Computed values

* SrSnBr4 in P4/nmm: MACE-MPA-0+D3(BJ) (machine-learned potential) lowest optical phonon at the zone centre (negative if imaginary) -35.03 cm⁻¹
* In4PAs2Sb in Cm: PET-MAD-S 1.6+D3(BJ) (machine-learned potential) lowest optical phonon at the zone centre (negative if imaginary) 40.22 cm⁻¹
* AlBNAs in P-6m2, external pressure of 4.5 GPa: PBE+D3 lowest optical phonon at the zone centre (negative if imaginary) -96.76 cm⁻¹
* Sr2SnNbO6 in P4/mmm: SevenNet-0 (machine-learned potential) lowest optical phonon at the zone centre (negative if imaginary) 36.74 cm⁻¹
* Sn2CdHgBa4 in R-3m: SevenNet-0 (machine-learned potential) lowest optical phonon at the zone centre (negative if imaginary) 25.90 cm⁻¹
* SnLi2N2 in P-3m1, [0001]–[1-100] shear strain: +2.25%: DFT (PBEsol) lowest optical phonon at the zone centre (negative if imaginary) 247.8 cm⁻¹
* high quartz (silicon(IV) oxide), (10-10)-plane biaxial strain: +3%: MACE-MPA-0 (machine-learned potential) lowest optical phonon at the zone centre (negative if imaginary) 52.05 cm⁻¹
* Mo5TaN6 in P3m1: MACE-MPA-0 (machine-learned potential) lowest optical phonon at the zone centre (negative if imaginary) 25.39 cm⁻¹